DFT results

α-cristobalite SiO2(101) with 4.9 single silanols per nm², reaction O-Zr(NEtMe)3* + NH2 → O-Zr(NEtMe)2(NMeCHMe)* + NH3 (hydrogen abstraction by a radical; following O-H* + Zr(NEtMe)4 → O-Zr(NEtMe)3* + HNEtMe; the grafted Zr is bonded to one O and one OH of the surface), 1.63 nm² cell
functional: r²SCAN+rVV10
highest occupied level of the slab (before the step, relative to vacuum): -4.76 eV
lowest unoccupied level of the slab (before the step, relative to vacuum): -1.18 eV
highest occupied level of the slab (after the step, with any gaseous product gone, relative to vacuum): -3.17 eV
lowest unoccupied level of the slab (after the step, with any gaseous product gone, relative to vacuum): -1.40 eV